- hexagonal Ti$_4$MgC$_2$P (P$\bar{6}$m2): DFT (PBEsol) atomic volume 13.8 A^3/atom
- monoclinic Pd$_4$AuSn (C2/m), -0.75% uniaxial strain along [001]: hybrid DFT (HSE06) atomic volume 16.0 A^3/atom